Simulation summary

With transition-state theory with Eckart tunneling on PBE0-D3(BJ)//ωB97X-D3(BJ), we obtain for the gas-phase silylation SiH2Cl2 + SiH2Cl2 → SiH2ClSiHCl2 + HCl (remark: not checked against measurements) a log10 k at 100 °C (high-pressure limit, k in cm³ molecule⁻¹ s⁻¹) of -44.5, a log10 k at 200 °C (high-pressure limit, k in cm³ molecule⁻¹ s⁻¹) of -38.1, a log10 k at 300 °C (high-pressure limit, k in cm³ molecule⁻¹ s⁻¹) of -33.9 and a log10 k at 400 °C (high-pressure limit, k in cm³ molecule⁻¹ s⁻¹) of -30.9.

Calculations on the point defect Si_N in wurtzite GaN (chemical potentials referenced to the elemental phases) with HSE (remark: an unsure finite-size correction; not checked against measurements) yield a charge-state +5 formation energy (E_F at the VB maximum) of 1.77 eV.

Calculations on the reaction Si-O + NH3 → Si-NH2 + H-O of one molecule with one Si-O bond in SiO₂ in non-crystalline form (one representative site, d(Si–O) = 1.63 Å, ∠Si–O–Si = 125°, attacked Si bound to 4 O, leaving O to 2 Si) with r2SCAN+rVV10 (remark: this method missed its lab check on reaction energies; a learned potential made the glass; other bonds change too) yield an overall reaction energy from the free gas molecule and guest-free glass to the product (negative if downhill) of 0.90 eV.

With PBE0-D3(BJ)/SMD//B3LYP-D4, we obtain for F⁻-induced Si–Si bond scission in the silicon model cluster Si(SiH₃)₂F–SiH₃ in water (with 3 extra explicit water molecules and 1 M etchant, via an associative route) (remark: this method missed its lab check; the change with temperature is unreliable) a log10 k (Eyring, per bond, k in s⁻¹, 80 °C, 1 M etchant) of -1.1.

With r2SCAN+rVV10//rev-vdW-DF2, we obtain for an adlayer of atomic F on Si-terminated PtSi(011) (axes b < a < c) (cell cross-section 1.58 nm^2) (remark: not checked against measurements; lies above a mixture of thinner and denser layers in rev-vdW-DF2; may be far too high, as forms that rebuild the surface were set aside) a mean energy of formation per adsorbate from F₂(g) at 5.7 per nm² of -4.70 eV.

With RPBE//rev-vdW-DF2, we obtain for the reaction SiF* → F* + Si* on Mo/Si-terminated tetragonal MoSi2(110) a transition-state energy relative to the adsorbed reactant of 0.87 eV.

Calculations on a Zn atom (bonded to 4 O at 1.89 to 2.01 Å) in reduced-density amorphous InGaZnO₄ (ρ = 5.53 g cm⁻³) (quenched, defect-free, sample ID 4) with r2SCAN with semicore states (remark: such values missed their lab check; a learned potential made the glass) yield a ⁶⁷Zn NQCC (C_Q) of -18.8 MHz.

Calculations on gaseous As(OMe)2 (name: dimethoxoarsenic) with r2SCAN-D4//ωB97X-D3(BJ) (remark: not checked against measurements) yield a vertical IP of 7.86 eV, an adiabatic ionization energy of 6.94 eV, an EA_vert of 0.58 eV, an adiabatic electron affinity (AEA) of 0.87 eV and a VDE (anion) of 1.01 eV.